Computed values

Crystal; System; Method; Remark; Result
the reaction CH2C(O)CHC(O)O* + O* → CHC(O)CHC(O)O* + OH* on Pt(111); -; harmonic transition-state theory on rev-vdW-DF2; this method missed its lab check on barriers; "log10 of the forward rate constant in s⁻¹ at 200 °C, per site at unit coverages -2.1; log10 of the forward rate constant in s⁻¹ at 300 °C, per site at unit coverages 0.6; log10 of the forward rate constant in s⁻¹ at 400 °C, per site at unit coverages 2.4; log10 of the backward rate constant in site⁻¹ s⁻¹ at 300 °C and unit coverages 3.1"
amorphous In-Ga-Zn oxide (In:Ga:Zn = 1:3:2); "In atom (bonded to 4 O; to 5 O without the defect; 2.63 Å from the defect) at interstitial H (charge -1; as a hydroxyl; nearest metals Ga at 2.4 Å, Zn at 2.5 Å, In at 2.6 Å, Zn at 2.8 Å and Zn at 2.8 Å)"; r2SCAN; "not checked against measurements; a learned potential made the glass; metals trap two of the electrons, and in HSE06 such forms are almost never as stable as charge +1; without the cell's charged background, about 0.2 eV higher per unit of positive charge; with the core hole its sign may differ"; "initial-state In 1s core-level shift (CLS) from the mean In binding energy in the defect-free film 0.61 eV; defect-induced initial-state shift in the In 1s binding energy of the same atom 0.56 eV"
clean cation-polar (A) GaAs(111)-2×2 surface; neutral Bi atom on As's site, in-plane supercell area 1.66 nm²; rev-vdW-DF2//r²SCAN+rVV10; r2SCAN+rVV10 missed its lab check; "ΔE_seg(6→2, 4-fold site), negative = favourable -0.31 eV; segregation energy from layer 6 to a threefold site in layer 2, negative if favored -0.67 eV; segregation energy to the 4th atomic layer from the 6th (negative = energetically favored) -0.10 eV"
surface reaction HfH(NH)Cl_ads → Hf(NH)Cl_ads + H_ads on HfN(100), Hf/N termination; -; optB88-vdW//rev-vdW-DF2; this method puts whole depositions too far uphill; reaction energy at infinite separation of the adsorbed species 0.41 eV